DFT results

Task: estimate the rev-vdW-DF2 result for a 4-atom Pt cluster on the bare GaN(10$\bar{1}$0) surface (lowest total energy among the structures sampled, no cluster-surface reaction) (remark: the same calculation in r2SCAN+rVV10 missed its lab check).
Answer: binding energy per atom relative to isolated adatoms (positive = bound) 0.67 eV, binding energy of one atom to the rest of the adsorbed cluster, relative to an isolated adatom (positive if bound) 1.24 eV, energy per atom relative to the bulk metal 1.20 eV and splitting energy into 2-atom + 2-atom adsorbed clusters 1.79 eV

Task: estimate the rev-vdW-DF2 result for a cluster of 5 In atoms on graphene (lowest total energy among the structures sampled, no cluster-surface reaction) (remark: the same calculation in r2SCAN+rVV10 missed its lab check).
Answer: binding energy per atom relative to isolated adatoms (positive = bound) 0.58 eV, binding energy of one atom to the rest of the adsorbed cluster, relative to an isolated adatom (positive if bound) 0.87 eV, binding energy per atom relative to free atoms (positive = bound) 1.48 eV and splitting energy into 3-atom + 2-atom adsorbed clusters 1.75 eV

Task: estimate the DFT (PBEsol) result for a 5-atom In cluster on bare monoclinic HfO2(-111) (lowest form found, unreacted with the surface) (remark: the same calculation in r2SCAN+rVV10 missed its lab check; a larger cell may hold a lower, longer shape; the flat form isn't level).
Answer: binding energy per atom relative to isolated adatoms (positive = bound) 0.62 eV, binding energy of one atom to the rest of the adsorbed cluster, relative to an isolated adatom (positive if bound) 1.00 eV, binding energy per atom relative to free atoms (positive = bound) 2.04 eV and splitting energy into 3-atom + 2-atom adsorbed clusters 1.10 eV

Task: estimate the DFT (PBEsol) result for W_5 cluster on the clean Ti-terminated TiN(111) surface (lowest total energy among the structures sampled, no cluster-surface reaction) (remark: the same calculation in r2SCAN+rVV10 missed its lab check; includes a change of the slab's own moment; the program warned about an electronic state; the slab's magnetism may be an artefact).
Answer: binding energy per atom relative to isolated adatoms (positive = bound) 1.32 eV and binding energy of one atom to the rest of the adsorbed cluster, relative to an isolated adatom (positive if bound) 1.37 eV

Task: estimate the r²SCAN+rVV10 result for a 6-atom Ru cluster on bare RuO2(110) (lowest form found, unreacted with the surface) (remark: this method missed its lab check; the slab's magnetism may be an artefact).
Answer: binding energy per atom relative to isolated adatoms (positive = bound) 1.51 eV, energy per atom relative to the bulk metal 1.57 eV and binding energy per atom relative to free atoms (positive = bound) 5.10 eV

Task: estimate the r²SCAN+rVV10 result for Cu5 cluster on H-terminated Si(110) (one H per top Si atom) (lowest total energy among the structures sampled, no cluster-surface reaction) (remark: this method missed its lab check; a larger cell may hold a lower, longer shape; rests on an intact structure that is metastable against reacting with the surface).
Answer: binding energy per atom relative to isolated adatoms (positive = bound) 0.59 eV, binding energy of one atom to the rest of the adsorbed cluster, relative to an isolated adatom (positive if bound) 0.24 eV, energy per atom relative to the bulk metal 1.75 eV, binding energy per atom relative to free atoms (positive = bound) 2.38 eV and splitting energy into 3-atom + 2-atom adsorbed clusters 1.29 eV

Q: What does rev-vdW-DF2 give for an adsorbed ruthenium cluster of 3 atoms on single-layer MoSe$_2$ (lowest total energy among the structures sampled, no cluster-surface reaction) (remark: the same calculation in r2SCAN+rVV10 missed its lab check)?
A: The binding energy per atom relative to isolated adatoms (positive = bound) is 0.93 eV, the energy per atom relative to the bulk metal is 3.43 eV and the binding energy per atom relative to free atoms (positive = bound) is 3.73 eV.

Q: What does DFT (PBEsol) give for antimony cluster containing 4 atoms on alpha-cristobalite SiO$_2$(101), single silanol density 4.9 per nm² (lowest total energy among the structures sampled, no cluster-surface reaction) (remark: the same calculation in r2SCAN+rVV10 missed its lab check)?
A: The binding energy per atom relative to isolated adatoms (positive = bound) is 2.63 eV, the binding energy of one atom to the rest of the adsorbed cluster, relative to an isolated adatom (positive if bound) is 4.32 eV, the binding energy per atom relative to free atoms (positive = bound) is 2.67 eV and the splitting energy into 2-atom + 2-atom adsorbed clusters is 3.37 eV.